Q: What does r2SCAN+rVV10 give for an isolated slab with 8 metal-atom layers built from bulk ferroelectric Pca21 HfO$_{2}$ in the (011) orientation (polar axis c, in-plane lattice relaxed, with areas as cut, with 1 × (OH⁻ added on the positive face and H⁺ added on the negative face) per 37 Å² cell) (remark: not checked against measurements)?
A: The average bond length d$_{avg}$ of O coordinated to 2 metal atoms at the surface with negative polarization charge is 2.03 Å, the average Bader charge of O bonded to 2 cations at the negative polar face is -1.30 e, the average bond length d$_{avg}$ of O coordinated to 3 metal atoms at the surface with negative polarization charge is 2.10 Å, the average Bader charge of O bonded to 3 cations at the negative polar face is -1.31 e, the average cation–OH bond length for 2-fold coordinated OH on the negative polar surface is 2.19 Å and the mean Bader charge of μ_2-OH on the face at the negative end of the polarization is -0.71 e.

Task: estimate the r2SCAN+rVV10 result for a free-standing (011) film of 3 cation layers cut from polar orthorhombic (Pca21) Hf0.5Zr0.5O2 (polar axis c, Hf and Zr in alternate planes, bare, faces named by its polarization as cut) (remark: not checked against measurements; the film left that phase as it relaxed, and what it became depends on the search).
Answer: average bond length d$_{avg}$ of O coordinated to 2 metal atoms at the surface with negative polarization charge 1.97 Å, average Bader charge of O bonded to 2 cations at the negative polar face -1.22 e, average bond length d$_{avg}$ of O coordinated to 3 metal atoms at the surface with negative polarization charge 2.11 Å and average Bader charge of O bonded to 3 cations at the negative polar face -1.34 e

Q: What does r2SCAN+rVV10 give for a slab model of the monoclinic ZrO$_{2}$ (001) surface (P21/c, free-standing, 6 cation layers) (in-plane lattice relaxed, with areas as cut, bare) (remark: not checked against measurements; the film left that phase as it relaxed, and what it became depends on the search)?
A: The average bond length of 2-fold coordinated surface O is 1.99 Å, the average Bader charge of surface O_2c is -1.24 e, the average bond length of 4-fold coordinated surface O is 2.23 Å and the average Bader charge of surface O_4c is -1.38 e.